Computed values

WFe2Ni (P4/mmm), at 5 GPa / PET-OMat-S (machine-learned potential) / lowest optical phonon at the zone centre (negative if imaginary) 154.7 cm⁻¹
CuCdInS$_3$ (#8) / DFT (LDA) / lowest optical phonon at the zone centre (negative if imaginary) 54.16 cm⁻¹
MgYZn$_2$Hg (#119) / DFT-PBEsol / lowest optical phonon at the zone centre (negative if imaginary) 82.59 cm⁻¹
Rh$_5$Sn (#65) / hybrid DFT (HSE06) / lowest optical phonon at the zone centre (negative if imaginary) 124.6 cm⁻¹
CsCoO$_2$ (#129) / HISS (remark: not the ground state) / lowest optical phonon at the zone centre (negative if imaginary) 53.39 cm⁻¹
Ti$_3$SeO$_5$ (#157) / rVV10 (remark: doubtful: two programs disagree under rVV10) / lowest optical phonon at the zone centre (negative if imaginary) 15.73 cm⁻¹
MgGaPd$_2$ (#225) / DFT (r2SCAN) / lowest optical phonon at the zone centre (negative if imaginary) 115.5 cm⁻¹
Al$_3$GaS$_3$Se$_3$ (#146) / DFT-PBEsol / lowest optical phonon at the zone centre (negative if imaginary) 104.1 cm⁻¹
Cu$_2$CdSnSTe$_3$ (#8), at 1 GPa / DFT-PBEsol / lowest optical phonon at the zone centre (negative if imaginary) 42.47 cm⁻¹
PdAg$_5$ (#65), +1.6% biaxial strain in the (100) plane / PET-MAD-S 1.6 (machine-learned potential) / lowest optical phonon at the zone centre (negative if imaginary) 79.77 cm⁻¹
nitrous oxide (#62), at 4 GPa / PET-OMAD-S+D3(BJ) (machine-learned potential) / lowest optical phonon at the zone centre (negative if imaginary) 55.64 cm⁻¹
Sc$_3$As$_2$S (#71), -2% biaxial strain in the (100) plane / DFT-PBEsol / lowest optical phonon at the zone centre (negative if imaginary) 112.8 cm⁻¹